DFT results

Al2CaSiC3 (space group Pnma) by r2SCAN meta-GGA → formation energy -0.21 eV/atom
Zr3CO4 (space group P-3m1) by r2SCAN+rVV10 → formation energy -3.03 eV/atom
Nb5Si2 (space group P-1) by r2SCAN meta-GGA → formation energy -0.35 eV/atom
Nd2CoMnO6 (space group P21/c) by r2SCAN+U → formation energy -2.80 eV/atom